{"compound": "Sc-doped layered hexagonal AlN (25% of cation sites, layers held flat)", "system": "in-plane lattice fixed to that of wurtzite (0001) at -2% biaxial strain, one Al36Sc12N48 special quasirandom structure", "method": "r²SCAN+rVV10", "effective coordination number (ECN) of Al": 3.2, "mean Al bond length [angstrom]": 1.794, "effective coordination number (ECN) of Sc": 4.1, "mean Sc bond length [angstrom]": 2.000, "effective coordination number (ECN) of N": 3.2, "mean N bond length [angstrom]": 1.828}
{"compound": "Hf0.5Zr0.5O2 in the tetragonal P42/nmc phase with 12.5% aluminum and 12.5% tantalum substitution on the cation sublattice", "system": "zero pressure, one Hf12Zr12Al4Ta4O64 SQS", "method": "r²SCAN+rVV10", "remark": "the tetragonal cell is distorted, and is tetragonal only on average", "effective coordination number (ECN) of Al": 4.5, "mean Al bond length [angstrom]": 1.857, "effective coordination number (ECN) of Hf": 6.2, "mean Hf bond length [angstrom]": 2.105, "effective coordination number (ECN) of Zr": 6.4, "mean Zr bond length [angstrom]": 2.130}
{"compound": "monoclinic Hf0.5Zr0.5O2, space group P21/c, doped with aluminum (6.25% of cation sites) and containing 1.56% compensating oxygen vacancies", "system": "epitaxially strained to the (001) plane of the polar phase at -1% biaxial strain, in its own lowest-energy orientation, single Hf15Zr15Al2O63 SQS", "method": "r²SCAN+rVV10", "effective coordination number (ECN) of Al": 5.2, "mean Al bond length [angstrom]": 1.920, "effective coordination number (ECN) of Hf": 6.6, "mean Hf bond length [angstrom]": 2.115, "effective coordination number (ECN) of Zr": 6.5, "mean Zr bond length [angstrom]": 2.122}
{"compound": "B1-phase Al0.67Sc0.33N with Y occupying 4.17% of cation sites", "system": "zero pressure, one Al30Sc16Y2N48 SQS", "method": "r²SCAN+rVV10", "effective coordination number (ECN) of Al": 5.8, "mean Al bond length [angstrom]": 2.082, "effective coordination number (ECN) of Sc": 5.9, "mean Sc bond length [angstrom]": 2.172, "effective coordination number (ECN) of Y": 5.9, "mean Y bond length [angstrom]": 2.237}
{"compound": "wurtzite-structure Al0.75Sc0.25N with 6.25% anion-site occupancy by oxygen and 2.08% charge-compensating metal-site vacancies", "system": "film orientation (0001), -2% biaxial strain, Al35Sc12N45O3 simulation cell, one quasi-random structure", "method": "r²SCAN+rVV10", "effective coordination number (ECN) of Al": 4.0, "mean Al bond length [angstrom]": 1.880, "effective coordination number (ECN) of Sc": 4.0, "mean Sc bond length [angstrom]": 2.055, "effective coordination number (ECN) of N": 3.8, "mean N bond length [angstrom]": 1.910}
{"compound": "w-AlN:Sc with Sc at 8.33% of cation sites", "system": "film orientation (0001), +3% biaxial strain, Al44Sc4N48 simulation cell, one quasi-random structure", "method": "r²SCAN+rVV10", "effective coordination number (ECN) of Al": 4.0, "mean Al bond length [angstrom]": 1.920, "effective coordination number (ECN) of Sc": 4.1, "mean Sc bond length [angstrom]": 2.092, "effective coordination number (ECN) of N": 3.9, "mean N bond length [angstrom]": 1.929}
{"compound": "layered hexagonal AlN co-doped with 4.17 cat% Ca and 4.17 cat% Hf, held flat", "system": "zero pressure, one Al44Ca2Hf2N48 SQS", "method": "r²SCAN+rVV10", "effective coordination number (ECN) of Al": 4.6, "mean Al bond length [angstrom]": 1.954, "effective coordination number (ECN) of Ca": 5.0, "mean Ca bond length [angstrom]": 2.210, "effective coordination number (ECN) of Hf": 4.9, "mean Hf bond length [angstrom]": 2.082}
{"compound": "nonpolar layered hexagonal Al0.67Sc0.33N in which the layers are held flat, magnesium substitutes for 12.5% of the cations and 4.17% of the nitrogen sites are left empty to compensate", "system": "zero pressure, one Al26Sc16Mg6N46 SQS", "method": "r²SCAN+rVV10", "effective coordination number (ECN) of Al": 4.4, "mean Al bond length [angstrom]": 1.966, "effective coordination number (ECN) of Sc": 4.7, "mean Sc bond length [angstrom]": 2.115, "effective coordination number (ECN) of Mg": 4.0, "mean Mg bond length [angstrom]": 2.078}
{"compound": "wurtzite AlN with In on 25% of the cation sites", "system": "stress-free, one quasi-random Al36In12N48 cell", "method": "r²SCAN+rVV10", "effective coordination number (ECN) of Al": 4.0, "mean Al bond length [angstrom]": 1.904, "effective coordination number (ECN) of In": 4.0, "mean In bond length [angstrom]": 2.124, "effective coordination number (ECN) of N": 3.7, "mean N bond length [angstrom]": 1.933}
{"compound": "Al-doped, O-deficient anatase TiO2 (4 Al_Ti + 2 V_O in 16 f.u.)", "system": "lowest in energy of the arrangements tried, relaxed to σij = 0, P-1 space group", "method": "r²SCAN+rVV10", "remark": "not checked against measurements; a lower form of the anatase cell exists", "ECN of Al": 4.9, "Δr_max(Al) from the ideal site [angstrom]": 0.32, "Δr_max(O) from the ideal site [angstrom]": 1.17}
{"compound": "w-AlN:Er with Er at 50% of cation sites", "system": "zero pressure, one Al24Er24N48 SQS", "method": "r²SCAN+rVV10", "effective coordination number (ECN) of Al": 3.9, "mean Al bond length [angstrom]": 1.922, "effective coordination number (ECN) of Er": 4.1, "mean Er bond length [angstrom]": 2.236, "effective coordination number (ECN) of N": 3.4, "mean N bond length [angstrom]": 2.018}
{"compound": "wurtzite Al0.75Sc0.25N alloyed with Mg and Zr at 4.17% and 4.17% of the cation sites, respectively", "system": "zero pressure, one Al32Sc12Zr2Mg2N48 SQS", "method": "r²SCAN+rVV10", "effective coordination number (ECN) of Al": 4.0, "mean Al bond length [angstrom]": 1.904, "effective coordination number (ECN) of Zr": 4.0, "mean Zr bond length [angstrom]": 2.057, "effective coordination number (ECN) of Sc": 4.0, "mean Sc bond length [angstrom]": 2.079}